DFT results

LaMg2Al10 (Fmmm) | r²SCAN | ρλ product along the least favorable axis 12.9 ×10⁻¹⁶ Ω m²